{"compound": "cubic Pt3Cd", "space_group": "Pm-3m, #221", "method": "PBE", "ΔE_f [eV per atom]": -0.2}
{"compound": "trigonal BaPdBiH", "space_group": "P3m1, #156", "method": "r²SCAN+rVV10", "ΔE_f [eV per atom]": -0.6}
{"compound": "tetragonal BiUO", "space_group": "P4/nmm, #129", "method": "r²SCAN", "ΔE_f [eV per atom]": -1.9}
{"compound": "orthorhombic Y2ThTe3", "space_group": "Immm, #71", "method": "r²SCAN+rVV10", "ΔE_f [eV per atom]": -1.4}